thallium thorium fluoride (Tl₂ThF₆) (P-62m, no. 189), gap: HSE06 by the Bethe-Salpeter equation (on r2SCAN's bands) -> Bethe-Salpeter binding energy Eb of the first singlet exciton 0.747 eV, E(first bright exciton) − E(S1) 0.000 meV, total oscillator strength per unit volume of the lowest-energy bright exciton 2.81 per nm³, lowest bright exciton oscillator strength for optimally polarised light 8.4 per nm³, ΔEST 594.2 meV
rhodium selenide (RhSe₂) (P-3m1, no. 164) by r2SCAN -> density ρ 7.28 g/cc, energy of cohesion 3.94 eV atom⁻¹, total density of states (TDOS) at EF 0.70 per eV per atom [experimental value: RhSe2 (pyrite, Pa-3): density = 8.03 g/cm³ (powder, experimental density)]
ordered MoTe₁.₄Se₀.₆ (Cm, no. 8) by HSE06 -> calculated Eg^dir 1.53 eV
calcium manganese nitride (CaMnN₂) (R-3m, no. 166) by r2SCAN+rVV10 -> max. atomic moment 2.63 μB, volume magnetization μ0M 0.00 T, FM stabilisation energy against the most favourable competing order -7 meV per magnetic atom
silver hafnium selenide (Ag₂HfSe₃) (C2/m, no. 12) by r2SCAN+rVV10 -> density ρ 7.94 g/cc, energy relative to competing phases 87 meV/atom, energy of cohesion 4.27 eV atom⁻¹
potassium thallium tantalum telluride (KTl₂TaTe₄) (I-42m, no. 121) by r2SCAN+rVV10 -> compression modulus 20 GPa
CdCl2-type CoCl2 (R-3m), transition: Néel by r2SCAN+rVV10 fit to orders, mean field -> molecular-field Néel point (fit to ordered spin states) 64 K
mercury chromium molybdenum fluoride (Hg₂CrMoF₆) (I4/mmm, no. 139) by PBE -> enthalpy of formation -1.8 eV atom⁻¹
Pb2(BO3)Br (P321) by HSE06 -> enthalpy of formation -1.7 eV atom⁻¹
lithium chromium oxide (LiCrO₂) (P6₃mc, no. 186) by r2SCAN+rVV10 -> enthalpy of formation -2.4 eV atom⁻¹
potassium barium tin iodide (K₂BaSnI₆) (R3, no. 146) by r2SCAN -> enthalpy of formation -1.4 eV atom⁻¹
palladium gallium bromide (PdGa₂Br₈) (C2/m, no. 12) by r2SCAN+rVV10 -> calculated band gap Eg 1.6 eV
Ca3SnH2 (Cmcm) by HSE06 -> calculated Eg^dir 0.55 eV
LiSr₂Mg intermetallic (Fm-3m, no. 225) by r2SCAN -> net magnetic moment μ 0.0 Bohr magnetons per atom
strontium lanthanum zinc oxide (SrLa₂ZnO₅) (I4/mcm, no. 140) by PBE -> density ρ 6.22 g/cc, energy relative to competing phases 58 meV/atom, energy of cohesion 5.74 eV atom⁻¹
AuTe2Br (Cmcm) by r2SCAN+D4 -> net magnetic moment μ 0.0 Bohr magnetons per atom